DFT results

[r²SCAN] LaY4Au5, (110)-oriented film, with a thickness of about 10 Å: theoretical energy band gap = 0.0 eV